Simulation summary

We ran binary-encounter-Bethe (BEB) theory on Hartree-Fock orbitals with an ωB97M-V threshold on gaseous Se(NEt2)(OH) (name: (diethylamido)(hydroxo)selenium) (remark: not checked against measurements) and found that its total electron-impact ionization cross section at 10 eV is 0.371 Å², its total electron-impact ionization cross section at 12 eV is 1.02 Å², its total electron-impact ionization cross section at 15 eV is 2.47 Å², its total electron-impact ionization cross section at 20 eV is 6.21 Å², its total electron-impact ionization cross section at 30 eV is 12.0 Å² and its total electron-impact ionization cross section at 50 eV is 17.0 Å². We ran DD-PBE0 on HSE06 geometries on the vacancy–Li complex (V<sub>O</sub>–Li<sub>Ga</sub>) in β-Ga<sub>2</sub>O<sub>3</sub> (charge +2, spin 1, on the Ga site with 4 O at a mean 1.84 Å and the O site with 3 Ga at a mean 1.91 Å, about Cs symmetry, nucleus: Ga with 4 O at 1.82 to 1.86 Å, 3.3 Å from the atom with the most spin) and found that its quadrupole coupling eQVzz/h of ⁶⁹Ga is -19.8 MHz and its net spin on the atom (in its Voronoi cell) is -0.004 electrons. We ran optB86b-vdW on r2SCAN geometries on K on Al's site in NbAl3 (I4/mmm) (the lowest of the inequivalent sites) (remark: not checked against measurements) and found that its solution energy (against bulk K and bulk Al) is 5.02 eV. When Si on Hf's site near the interface of amorphous HfO2 on amorphous InGa3Zn2O8 (0.8 Å into the amorphous HfO2 from interface 2, at a site bonded to 6 O) is calculated with HSE06 hybrid DFT (remark: one site in one model), the net spin moment (charge state 0) is 0.00 μB, the length of the Si atom's shortest bond, to O (charge state 0) is 1.727 Å and the intrinsic atomic orbital (IAO) charge of the Si atom (charge state 0) is 1.64 e. We ran LAK on r2SCAN geometries on an In atom (neighbours O at 2.08, 2.08, 2.11, 2.12 and 2.25 Å; nearest metal Ga at 3.17 Å; 4.44 Å from the defect) at an O vacancy with one H 3.4 Å away (charge 0; as H on metal; the missing O was bonded to 2 In and 2 Ga; the metals nearest to the vacant site are In at 2.2 Å, In at 2.3 Å, Zn at 2.4 Å, In at 2.7 Å and Ga at 3.2 Å) in In-Ga-Zn oxide (amorphous, 2:3:1 metal atomic ratio) (remark: a learned potential made the glass; this form is never the stable one in HSE06) and found that its net s spin on the atom (in its PAW sphere) is 0.003 electrons, its net p spin on the atom (in its PAW sphere) is 0.002 electrons and its net d spin on the atom (in its PAW sphere) is 0.001 electrons. We ran HSE06 hybrid DFT on the O–Fe complex (O<sub>N</sub>–Fe<sub>Ga</sub>) in α-GaN (q = +1, S = 5/2, approximate Cs symmetry) and found that its net spin on all the Fe atoms is 4.15 electrons, its net spin on all the Ga atoms is 0.10 electrons, its net spin on all the N atoms is 0.65 electrons and its net spin on all the O atoms is 0.10 electrons. We ran DD-r2SCAN on substitutional Pt on the Ti site in rutile (TiO<sub>2</sub>) (μ<sub>tot</sub>(q = +2) = 2 μB, μ<sub>tot</sub>(q = +1) = 1 μB) (remark: the spin is unsure; depends on the cell's size; such values missed their lab check) and found that its vertical emission energy if radiative (electron capture at charge +2) is 1.97 eV. We ran harmonic transition-state theory on rev-vdW-DF2 on the reaction NiCl2* + SiH3* → NiCl* + SiH3Cl* on Ni/Si-terminated NiSi(010) (axes b < a < c) (remark: this method missed its lab check on barriers) and found that its log10 of the backward rate constant in s⁻¹ (300 °C, per site at unit coverages) is 9.0. We ran r2SCAN+rVV10 on the reaction O-SiMe2Cl* + H2O → O-SiMe2(OH)* + HCl (co-reactant's ligand exchange; following O-H* + SiMe2Cl2 → O-SiMe2Cl* + HCl; the grafted Si is bonded to one O of the surface) on α-cristobalite SiO<sub>2</sub>(101) surface with 4.9 single silanol groups/nm² (A<sub>cell</sub> = 1.63 nm²) (remark: charges from the smooth valence density) and found that its Bader charge of the reacting Si atom at the transition state is 2.93 e and its Bader charge of the reacting Cl atom at the transition state is -0.74 e. We ran DFT-LDA on polar orthorhombic (Pca21) ZrO2 with N on 3.12% of the anion sites and compensating vacancies on 1.56% of the O sites (clamped to the polar phase's (001) plane at 0% biaxial strain, in its own lowest orientation, Zr32O61N2 cell) (remark: not checked against measurements) and found that its energy relative to the polar Pca21 film is 0.0 meV per formula unit. We ran HSE06-D3(BJ)//r2SCAN+rVV10 on the ligand transfer F* + Zn(C2H5)2 → C2H5* + ZnF(C2H5), which hands C2H5 to a top Zr atom (originally bonded to 6 F) on β-ZrF4(-111) (1.80 nm² cell) (remark: not checked against measurements; the product has a lower form) and found that its reaction energy (from the separated reactants to the separated products) is 1.80 eV and its desorption energy of the gaseous product is 2.16 eV. When the gas-phase dissociation Hf(EtCp) → Hf + EtCp is calculated with CCSD(T)//ωB97X-D3(BJ) (remark: not checked against measurements; spin-contaminated; an atom's spin-orbit lowering may be too small), the bond dissociation energy at 0 K is 4.35 eV. When ZrI<sub>2</sub>* → ZrI* + I* over the clean Al-terminated D023-ZrAl<sub>3</sub>(110) surface is calculated with RPBE//rev-vdW-DF2 (remark: this method puts whole depositions too far uphill), the reaction energy (each species adsorbed separately) is -0.04 eV. We ran HSE06 hybrid DFT on C substituting for S in an isolated 2H-MoS<sub>2</sub> monolayer biaxially compressed by 2% (remark: not checked against measurements) and found that its formation energy when neutral (from graphite and α-S) is 4.00 eV. When N on O's site next to N on O's site in rutile SnO2 (P42/mnm) (charge +2, spin 1, about C1 symmetry, nucleus: Sn with 4 O at 1.94 to 2.08 Å and 2 N at 2.12 to 2.41 Å, 2.12 Å from the atom with the most spin) is calculated with DD-PBE0 on HSE06 geometries, the net spin on the atom (in its Voronoi cell) is 0.028 electrons. We ran PBEsol + Kubo-Greenwood on anti-site disordering in orthorhombic Al<sub>2</sub>Ti (Cmmm, No. 65) (LRO parameter S = 0.74 (S = 1 ordered, S = 0 random), ferromagnetic starting moments, static lattice, direction-averaged) (remark: not checked against measurements; relaxed without spin) and found that its residual resistivity of one spin channel alone (spin parallel to the starting moments) is 290 μΩ cm and its residual resistivity of one spin channel alone (spin antiparallel to the starting moments) is 290 μΩ cm.